Q: What does PET-OMat-S (machine-learned potential) give for ordered Zn0.5Hg0.5S (P-4m2)?
A: The formation energy referenced to the F-43m phases of ZnS and HgS is 18.79 meV atom⁻¹.